In4P2AsSb (space group R3m), neutral P vacancy (site 2 of 2), 32-atom cell; DFT-PBEsol (remark: doubtful: the moment doesn't fit the electron count, so bands are partly filled on this k-mesh); calculated gap between filled and empty levels 0.000 eV
As3 In4 P1 (space group P3m1); DFT-PBE; lattice constant a 4.328 Å; lattice constant c 14.22 Å